Computed values

DFT-LDA run on In-doped wurtzite AlN (8.33% of cations replaced), dopants in full columns along [0001], Al44In4N48 periodic cell, no epitaxial constraint, relaxed lattice, free of domain walls (remark: not checked against measurements) finished: elastic stiffness coefficient c11 (Voigt notation) = 377 GPa, elastic stiffness coefficient c12 (Voigt notation) = 141 GPa, elastic stiffness coefficient c13 (Voigt notation) = 110 GPa, elastic stiffness coefficient c33 (Voigt notation) = 366 GPa, elastic stiffness coefficient c44 (Voigt notation) = 107 GPa
r²SCAN-D4//ωB97X-D3(BJ) run on gas-phase dissociative ionization e⁻ + Cu(nacnac)(PH3) → Cu(PH3)⁺ + nacnac + 2 e⁻, nacnac: N,N'-dimethyl-2,4-pentanediiminato (remark: not checked against measurements) finished: thermochemical threshold at 0 K = 10.38 eV
rev-vdW-DF2//r²SCAN+rVV10 run on NH2 on the (0001) face of β-Si3N4 with surface densities of 6.0 nm⁻² F and 6.0 nm⁻² NH, associative (non-dissociative) adsorption at 0.67 nm⁻² (remark: not checked against measurements) finished: electronic adsorption energy ΔE_ads, exothermic negative = -0.34 eV
transition-state theory on RPBE//r²SCAN+rVV10 run on Si(100)-(2×1), with one H on each dimer atom, etch step (*Si)2(*SiH)SnF + HF(g) + H2O(g) → (*Si)(*SiH)SnF2 + *SiH + H2O(g) (HF breaking the Sn-Si back bond, with H2O as the proton's relay; Sn in place of the reacting Si atom), 1.18 nm² cell (remark: r2SCAN+rVV10 missed its lab check on barriers) finished: log10(k/s⁻¹) from the adsorbed state at 25 °C = -15.6, log10(k/s⁻¹) from the adsorbed state at 250 °C = -3.8, log10(k/s⁻¹) from the adsorbed state at 600 °C = 2.5
rev-vdW-DF2//r²SCAN+rVV10 run on hydroxylated monoclinic HfO2(001), with 7.6 bridging OH per nm², reaction O-H* + (O)2HfCl2* → (O)3HfCl* + HCl (later ligand exchange; following O-H* + HfCl4 → O-HfCl3* + HCl and then O-H* + O-HfCl3* → (O)2HfCl2* + HCl; the grafted Hf is bonded to three O of the surface; one surface proton has also moved), 1.06 nm² cell (remark: not checked against measurements; may be largely strain) finished: ΔE to the non-interacting products (reaction energy) = 1.57 eV, reaction energy ΔE before by-product desorption, products adsorbed = 1.25 eV, desorption energy of the gaseous product = 0.32 eV
r2SCAN meta-GGA run on InGaZnO4 in the amorphous state, O atom (bonded to 3 Ga; to 2 Ga and 1 Zn without the defect; 1.88 Å from the defect) at an O vacancy (charge 0; the missing O was bonded to 2 Ga and 1 Zn; nearest metals Ga at 1.1 Å, Zn at 2.1 Å, Ga at 2.8 Å, Ga at 3.0 Å and Ga at 3.2 Å) (remark: not checked against measurements; a learned potential made the glass; with the core hole its sign may differ) finished: initial-state O 1s core-level binding energy shift relative to the O average in the defect-free film = 0.42 eV, initial-state contribution to the O 1s binding energy shift, referenced to the same atom with no defect present = 0.33 eV
RPBE//rev-vdW-DF2 run on Mo((CH3)3CN)2(N(CH3)2)2 adsorbed on Mo(110) precovered with 24.0 B per nm², surface cell area 1.75 nm² (remark: the same calculation in rev-vdW-DF2 missed its lab check on clean surfaces; the search may have missed a lower arrangement of the layer) finished: adsorbate binding energy (negative = attractive) = -1.05 eV
r²SCAN+rVV10 with spin–orbit coupling run on B on In's site in free-standing monolayer InSe (remark: such values missed their lab check) finished: ε(2+/+) − Ev = -0.57 eV, Ec − ε(2+/+) = 2.62 eV, Fermi-level position of the +2/+1 charge-state transition, with the vacuum level as zero = -6.81 eV, ε(+/0) − Ev = -0.12 eV, Ec − ε(+/0) = 2.17 eV, Fermi-level position of the +1/0 charge-state transition, with the vacuum level as zero = -6.36 eV
PBE0-D3(BJ)//ωB97X-D3(BJ) run on gas-phase negative ion formation via e⁻ + CCl2BrI → CCl2I + Br⁻ (remark: not checked against measurements) finished: thermochemical threshold at 0 K = -1.14 eV
PBEsol ΔSCF on HSE06 geometries run on layer of (100)-oriented o-Hf0.5Zr0.5O2 with an amorphous SiO2 underlayer, Zr atom (bonded to 6 O at 2.05 to 2.46 Å; 2.1 Å from the defect's centre; 3.6 Å into the orthorhombic Hf0.5Zr0.5O2 from the interface) at an O vacancy (charge -2; 1.8 Å into the orthorhombic Hf0.5Zr0.5O2 from the interface) in a stack (remark: atoms' shifts narrowly missed their lab check; one small model of the interface; the alloy is an ordered stand-in) finished: ΔBE (Zr 3d, same atom, with defect minus without) = -2.04 eV, initial-state Zr 3d binding energy shift relative to the same atom in the defect-free structure = -1.26 eV, screening part of the defect-induced Zr 3d core-level shift (same atom, with vs. without the defect) = -0.78 eV
PBE0-D3(BJ)//ωB97X-D3(BJ) run on gas-phase electron-impact dissociative ionization Ga(OH) + e⁻ → Ga⁺ + OH + 2e⁻ (remark: not checked against measurements) finished: thermochemical threshold at 0 K = 10.58 eV
rev-vdW-DF2 with spin-orbit coupling run on single-layer GaS covered by an antiparallel HfS2 monolayer in the AbbA BaC arrangement, stacking notation starts at the bottom, capitals mark anions, common in-plane lattice imposed on the layers (remark: not checked against measurements) finished: vacuum-aligned VBM (upper-side vacuum as zero, at 0.20 of the Γ-to-K path) = -6.323 eV, proportion of the valence-band-edge state localised in layer 1 from the bottom = 85 %, proportion of the valence-band-edge state localised in layer 2 from the bottom = 15 %, M-point conduction-band minimum (CBM) measured from the upper-surface vacuum level = -5.362 eV, CBM weight on layer 1 from the bottom = 1 %, CBM weight on layer 2 from the bottom = 99 %